DFT results

[PBEsol] ZrHfGe2O8 (I-4, No. 82), V_Ge^× defect (site 2 of 2), simulation box of 24 atoms: mean radial displacement of the defect's first coordination shell (positive outward) = 0.175 Å, maximum atomic displacement in the host lattice = 0.193 Å
[PET-OMat-S (machine-learned potential)] ZrO2 (P42/nmc), Nb substituting for Zr, 1 in 8: ΔE_sub = 3.39 eV
[PBE] TiHf3S4Se4 (P3m1, No. 156), S_Se^× defect (site 1 of 4), 48-atom supercell, referenced to the pure elements (remark: doubtful: it includes the strain energy of another functional's geometry): formation energy = -0.50 eV
[r2SCAN+D3(BJ)] GaInSSe (R3m, No. 160), 2D sheet, 2-layer (remark: doubtful): VBM depth below vacuum = 6.47 eV
[PBE] D022-Ga3Ti, (100) facet, 7.6-Å-thick slab: average DOS within approximately ±0.2 eV of the Fermi level = 0.764 states/eV per atom
[PBE] FeCo, (100) surface slab, thickness of about 8 Å, with substitution of the outermost Fe by Ru: mean nearest-neighbour distance = 2.423 Å, thickness d from the bottommost to the topmost atom = 7.188 Å, separation between a replacement atom and the closest atom in the rest of the thin film = 2.461 Å
[PBEsol] AlInAsSb (R3m, No. 160): lattice parameter a = 4.305 Å, length of lattice vector c = 21.34 Å
[r2SCAN] eta-AuSn4 (Ccce), (001) surface, 6.5 Å film (remark: doubtful): average DOS within approximately ±0.2 eV of the Fermi level = 0.545 states/eV per atom